[RPBE ΔSCF on r2SCAN+rVV10 geometries] clean (111) surface of copper, C atom (bonded to 2 H, N and C) of intact adsorbed (3-aminopropyl)triethoxysilane, adsorbed at an areal density of 0.67/nm² (remark: not checked against measurements): core-level C 1s binding-energy shift (relative to C bonded to 2 H, N and C in gaseous APTES, after adding the adsorbate-free surface's work function) = -0.44 eV
[HSE06 on r2SCAN geometries] In-Ga-O in the amorphous phase (In:Ga at. ratio 3:1), O atom (bonded to 4 In; 2.67 Å from the defect) (the higher in coupling of 2 such) at an O vacancy holding two H (charge 0; as two H on metals; the missing O was bonded to 3 In and 1 Ga; nearest metals In at 2.1 Å, Ga at 2.2 Å, In at 2.3 Å, In at 2.4 Å and In at 3.3 Å) (remark: such values missed their lab check; a learned potential made the glass): electric quadrupole coupling constant C_Q of the O-17 nucleus = 2.72 MHz
[DD-PBE0 on HSE06 geometries] α-Al2O3 (space group R-3c), C on O's site next to Zn on Al's site, charge -1, spin 1, about C1 symmetry, nucleus: Al with 5 O at 1.86 to 1.99 Å and 1 C at 1.94 Å, 1.94 Å from the atom with the most spin (remark: the isotropic part lacks core polarization): ²⁷Al isotropic hyperfine coupling constant = 29.5 MHz, axial part b of the aluminum-27 hyperfine interaction (A∥ = A_iso + 2b) = 5.26 MHz
[DFT (PBEsol)] Si(100)-(2×1), with one H on each dimer atom, band of the Si-C stretch of CH2 bonded to C and Si (one mode per cell) at the reacting site after the step Si-H* + Si(nPr)Cl3 → Si-Si(nPr)Cl2* + HCl, 1.2 nm² cell (remark: the product may have lower forms): average length of the bonds undergoing the stretching vibration = 1.867 Å